Calculated properties

PET-OMat-S (machine-learned potential) predicts that MoV (Pm-3m, cubic) has a G_VRH of 47.35 GPa, a polycrystalline Young's modulus (Hill) of 132.5 GPa, an elastic modulus C11 of 342.7 GPa, an elastic modulus C12 of 156.2 GPa, an elastic modulus C44 of 29.00 GPa and a Poisson's ratio from the Hill-averaged bulk and shear moduli of 0.399.

HSE06 predicts that TaZrCN (Pmm2) (on the lattice of HfZrCN) has a calculated energy gap of 0.00 eV.